crystal  symmetry  functional  density of electronic states g(E) within roughly 0.4 eV on either side of the Fermi level [states/eV per atom]  DOS spin polarization near E$_F$ [%]  largest atomic spin magnetic moment [μB]
Mn$_3$FePd$_2$Ni$_6$  Pmm2, no. 25  PBEsol  1.057  10.37  3.372